DFT results

Dy4Mg2ZrGeO12 [P-1]; r²SCAN (remark: 4f levels left out); calculated least direct gap: 5.28 eV